Computed values

Q: What does HSE06 on r²SCAN+rVV10 geometries give for polar o-ZrO2 (Pca21) with 12.5% La on the cation sublattice, 3.12% compensating vacancies on the O sublattice and sequential dopant filling of neighboring cation planes normal to the a axis (variable-cell relaxation to zero stress, Zr28La4O62 supercell) (remark: not checked against measurements; a more distorted form of the stress-free polar phase is lower)?
A: The calculated band gap Eg (counting any defect levels) is 5.21 eV.

Task: estimate the HSE06 on r²SCAN+rVV10 geometries result for polar orthorhombic (Pca21) HfO2 with Lu on 3.12% of the cation sites and Ta on 3.12% of the cation sites (stress-free, one quasi-random Hf30LuTaO64 cell, lowest unconstrained path found for polarization reversal in 32 formula units).
Answer: calculated band gap Eg (at the transition state) 5.42 eV

Q: What does HSE06 on r²SCAN+rVV10 geometries give for wurtzite Al0.83Sc0.17N alloyed with Lu at 4.17% of the cation sites (0 GPa, Al38Sc8Lu2N48 quasirandom supercell, single configuration) (remark: this method missed its lab check)?
A: The calculated band gap Eg (counting any defect levels) is 5.06 eV.

Task: estimate the HSE06 on r²SCAN+rVV10 geometries result for tetragonal (P42/nmc) HfO2 with Be on 3.12% of the cation sites and compensating vacancies on 1.56% of the O sites (clamped to the polar phase's (001) plane at -2% biaxial strain, in its own lowest orientation, one quasi-random Hf31BeO63 cell) (remark: not checked against measurements; the tetragonal cell is distorted, and is tetragonal only on average).
Answer: calculated band gap Eg (counting any defect levels) 5.95 eV